First-principles data

[PBEsol] RbInAsH (P3m1): formation energy = -0.32 eV per atom
[HSE06] Ti4InC2As (P-6m2, no. 187): formation energy = -0.92 eV per atom
[mBEEF] CdHf3N4 (Pm-3m): formation energy = -1.24 eV per atom
[vdW-DF-cx] SrSiP (P4/nmm, no. 129) (remark: doubtful: it includes the strain energy of another functional's geometry): formation energy = -0.67 eV per atom
[PET-OMat-S (machine-learned potential)] SrCaZnGa (Amm2, no. 38) (remark: doubtful: it relaxed to a cell whose proportions differ from the given one's by over 8%): formation energy = -0.31 eV per atom
[PET-OMat-S (machine-learned potential)] NaAg4I5 (I4/mmm, no. 139): formation energy = -0.49 eV per atom
[PBEsol] CdZn2S3 (Cmc21, no. 36): formation energy = -0.75 eV per atom
[r2SCAN] SrAlSiO4F (C2/c, no. 15): formation energy = -3.39 eV per atom
[optB86b-vdW] Fe2Zn2OTe3 (C222) (remark: doubtful: it includes the strain energy of another functional's geometry): formation energy = -0.20 eV per atom
[N12] ScAgSSe (R-3m): formation energy = -0.96 eV per atom
[LDA] CoAgCu3 (R3m, no. 160) (remark: doubtful: it includes the strain energy of another functional's geometry): formation energy = 0.22 eV per atom
[r2SCAN+D3(BJ)] K2Ti2O5 (C2/m, no. 12): formation energy = -2.94 eV per atom